Computed values

We ran r2SCAN on a Ga substitutional on Ge (GaGe) (8-fold site) in Sr$_{5}$Ge$_{3}$ (I4/mcm) (1 in every 12 substituted) and found that its electronic DOS in a window of about ±0.4 eV centered on the Fermi energy is 0.581 states/eV per atom.
When the (110) surface of Ti8ZnSb2 (C2/m) (7.8 Å film) is calculated with r2SCAN, the electron work function is 3.76 eV.
When the neutral F self-interstitial ($\mathrm{F_{i}}$) in FrAgGeF$_{6}$ (P312) (27-site supercell) is calculated with PBEsol, the total magnetic moment per cell is 0.999 μB and the maximum spin magnetic moment on a single atom is 0.299 μB.
When Zr$_{10}$In$_{3}$Bi$_{3}$ (P-62m) is calculated with r2SCAN, the electronic DOS in a window of about ±0.4 eV centered on the Fermi energy is 0.636 states/eV per atom.
We ran r2SCAN on the (010) surface plane of ordered Sc$_{2}$S$_{0.5}$Te$_{2.5}$ (C2/m) (slab thickness = 7.8 Å) and found that its electron affinity is 4.49 eV.
When Sc$_{3}$FeC$_{4}$ (Immm) is calculated with PET-OMat-S (machine-learned potential), the E$_{f}$ is -0.49 eV atom⁻¹.
We ran LAK on a Br substitutional on Se (BrSe) (next to 3 Mg and 3 Pb) in MgPbSe$_{2}$ (C2/m) (1 in every 16 substituted) (remark: doubtful: it includes the strain energy of another functional's geometry) and found that its substitution energy E$_{sub}$ is 0.18 eV.
When ordered Mg$_{0.5}$Zn$_{0.5}$Pd (P4/mmm) is calculated with PBEsol, the lowest Γ-point phonon frequency excluding acoustic modes (imaginary reported as negative) is 108.8 cm-1.
When a Te substitutional on Br (TeBr) (site 1 of 2) in Na$_{2}$CaGeBr$_{6}$ (R3) (1 in every 18 substituted) is calculated with mBEEF, the total magnetic moment per cell is 1 μB and the maximum spin magnetic moment on a single atom is 0.475 μB.
When the (11-20) surface plane of Sc$_{4}$ZnC$_{2}$Bi (P-6m2) (slab thickness = 6.7 Å) is calculated with r2SCAN, the ⟨d$_{NN}$⟩ is 2.289 angstrom, the z$_{max}$ − z$_{min}$ of the slab's atomic positions is 6.088 angstrom and the shortest interatomic contact is 2.103 angstrom.
When Cd$_{2}$Mn$_{3}$O$_{8}$ (C2/m) is calculated with PBEsol (remark: not the ground state), the maximum spin magnetic moment on a single atom is 2.571 μB.
We ran r2SCAN on MgYPt6 (P4/mmm) and found that its length of lattice vector a is 4.026 angstrom and its c-axis lattice parameter is 7.999 angstrom.
We ran r2SCAN on the (110) surface of Sr2GeN2 (Cmce) (9.7 Å film) and found that its surface energy σ is 0.83 J m⁻².
When Ti$_{6}$MoCo$_{5}$ (Immm) is calculated with r2SCAN (remark: doubtful), the bulk elastic modulus is 160 GPa.
We ran r2SCAN on a neutral O vacancy (VO) (site 3 of 4) in NaNpCO$_{5}$ (Pmn2$_{1}$) (32-site supercell) and found that its total magnetic moment per cell is 10 μB and its maximum spin magnetic moment on a single atom is 3.625 μB.
When a neutral Cu-on-Ca antisite in Ca2CoCuN2 (Pmmm) (24-atom cell) is calculated with r2SCAN+rVV10 (remark: doubtful: the moment doesn't fit the electron count, so bands are partly filled on this k-mesh), the total magnetic moment per cell is 0.605 μB and the maximum spin magnetic moment on a single atom is 1.661 μB.
When Ta$_{2}$AgPd$_{3}$Cu$_{2}$ (I4/mmm) is calculated with r2SCAN, the mass per unit volume is 12.69 g cm⁻³, the ⟨d$_{NN}$⟩ is 2.676 angstrom, the length of lattice vector a is 5.674 angstrom, the c-axis lattice parameter is 14.89 angstrom, the avg. distance from Ag to its 12 NNs is 2.777 angstrom and the avg. distance from Pd to its 12 NNs is 2.770 angstrom.
When a P substitutional on S (PS) in UOS (P4/nmm) (1 in every 8 substituted) is calculated with HSE06 (remark: doubtful: it includes the strain energy of another functional's geometry), the substitution energy E$_{sub}$ is 3.11 eV.
When a N substitutional on S (NS) (site 5 of 6) in Cd$_{3}$HgZn$_{2}$S$_{6}$ (P3m1) (1 in every 18 substituted) is calculated with DD-r2SCANH, the calculated E$_{LUMO}$ − E$_{HOMO}$ is 0.000 eV.
When SnLaBiPbO6 (R3) is calculated with MACE-MPA-0+D3(BJ) (machine-learned potential), the bulk elastic modulus is 82 GPa.
When a neutral Ru vacancy (VRu) (13-fold site) in WRu$_{3}$Si$_{2}$ (P4/mmm) (24-site supercell) is calculated with HSE06, the electronic DOS in a window of about ±0.4 eV centered on the Fermi energy is 0.314 states/eV per atom.
When a neutral Pd-on-Sc antisite (PdSc) in ScPtPd$_{2}$ (P4/mmm) (32-site supercell) is calculated with r2SCAN+SOC, the electronic DOS in a window of about ±0.4 eV centered on the Fermi energy is 0.762 states/eV per atom.
When the (100) surface plane of Sr$_{2}$CuCrO$_{3}$S (P4/nmm) (slab thickness = 9.7 Å) is calculated with r2SCAN, the net spin moment is 0.38 μB/atom.
We ran PBEsol on a Li substitutional on Ag (LiAg) in PdAg$_{3}$ (P6$_{3}$/mmc) (1 in every 18 substituted) and found that its electronic DOS in a window of about ±0.4 eV centered on the Fermi energy is 0.288 states/eV per atom.
When Pb$_{7}$S$_{6}$Se (R-3) is calculated with GW (G₀W₀@r2SCAN), the calculated largest E$_{g}$ near the Fermi energy is 0.783 eV and the calculated E$_{LUMO}$ − E$_{HOMO}$ is 0.783 eV.
When a Si substitutional on N (SiN) (next to 3 In and 1 Sc) in Sc$_{2}$In$_{3}$AlN$_{6}$ (P31m) (1 in every 18 substituted) is calculated with HSE06 (remark: doubtful: it includes the strain energy of another functional's geometry), the substitution energy E$_{sub}$ is 4.85 eV.
We ran r2SCAN on Pb substituting for In (next to 4 In and 2 Se) in In2Se (C2/m) (1 in 16) (remark: doubtful: it includes the strain energy of another functional's geometry) and found that its substitution energy E$_{sub}$ is 0.48 eV.
We ran MGGAC on a neutral Nb vacancy (VNb) (site 4 of 5) in Nb$_{5}$WC$_{2}$N$_{4}$ (P3m1) (48-site supercell) and found that its electronic DOS in a window of about ±0.4 eV centered on the Fermi energy is 0.260 states/eV per atom.
When the (001) surface plane of Ca$_{3}$TaN$_{3}$ (Cmcm) (slab thickness = 7.6 Å) is calculated with N12, the IP is 2.82 eV.
When RuI$_{3}$ (P-31m) is calculated with r2SCAN, the net spin moment is 0.25 μB/atom.
We ran r2SCAN on the (110) surface of NbRuNiAl (F-43m) (10.7 Å film) and found that its ⟨d$_{NN}$⟩ is 2.552 angstrom, its z$_{max}$ − z$_{min}$ of the slab's atomic positions is 8.676 angstrom and its shortest interatomic contact is 2.454 angstrom.
When Cd substituting for Ga in Mg2PtGaO6 (R3) (1 in 4) is calculated with BLYP (remark: doubtful: it includes the strain energy of another functional's geometry), the substitution energy E$_{sub}$ is 3.03 eV.